Computed values

According to GGA-PBE, Nb3Co2Si3 (Cmcm) has a ρ_calc of 7.13 g/cm^3, an E_coh per atom of 6.28 eV/atom and a density of states at the Fermi level of 0.63 per eV per atom.